DFT results

[DD-PBE0] one Cl atom replacing one O atom in amorphous In-Ga oxide (In:Ga atomic ratio 1:2), at an O site originally bonded to Ga at 1.83 Å, In at 2.06 Å, In at 2.15 Å, Fermi level at the conduction band minimum, against ½Cl2 and ½O2 (remark: a learned potential made the glass; not checked against measurements; one site in one model): charged-state formation energy (q = +1) = 2.72 eV, charged-state formation energy (q = -1) = 2.56 eV
[PBEsol] bcc Mo Σ3 (111)[11̄0] symmetric tilt GB with Al at the boundary, 1.45 solute atoms per nm² (remark: the same calculation in r2SCAN missed its lab check): segregation energy at the most favorable segregation site, referenced to the lowest-energy bulk Mo site (negative means segregation is favorable) = -0.13 eV
[HSE06] theta-Al2O3 (C2/m), vacancy of Al next to a vacancy of O, charge -2, spin 1/2, on the Al site with 4 O at a mean 1.77 Å and the O site with 3 Al at a mean 1.83 Å, about Cs symmetry, nucleus: O with 4 Al at 1.80 to 2.06 Å, 1.93 Å from the atom with the most spin, mean of 2 alike: PAW-sphere p spin population of the atom = 0.018 electrons
[ωB97M-V/SMD//B3LYP-D4] aqueous reaction Si(NHSiH₃)₂(OH)-NHSiH₃ + H₃PO₄ + H₃O⁺ (Si–N cleavage, silicon nitride cluster model), 3 further explicit waters, etchant at 1 mol/L, its parts already together, associative path (remark: this method missed its lab check): E_el(reactant complex) − E_el(separated reactants) = -60.2 kJ/mol, ΔE‡_el (separated reactants → TS1, Si-O bond formation) = -37.2 kJ/mol, electronic energy of the first intermediate (adduct) relative to the separated reactants = -74.2 kJ/mol, electronic energy of the adduct intermediate IM2 with respect to the separated reactants = -85.6 kJ/mol, electronic energy change from the isolated reactants to transition state 2 (hydrogen transfer) = -67.4 kJ/mol, electronic energy of INT3 (adduct) relative to the separated reactants = -94.7 kJ/mol